Q: What does HSE06 on r2SCAN+rVV10 geometries give for a substrate-free ZrO2 film 5 cation layers thick, cut parallel to the (010) plane of the non-polar Pbcn crystal (indices based on a 5.0 × 5.6 × 5.2 Å unit cell, bare surfaces) (remark: not checked against measurements; the Pbcn crystal isn't quite a minimum; it may have no barrier to the lower form; only metastable)?
A: The surface energy (mean of both faces) is 2.43 J/m², the energy difference E − Em (m: bulk monoclinic P21/c phase) is 902.8 meV per cation and the size of the vacuum-level shift from one face to the other is 0.03 eV.